Simulation summary

Task: estimate the HSE06 result for ScC2O4N2H4F (P4/n, no. 85).
Answer: volume per atom 11.6 Å³/atom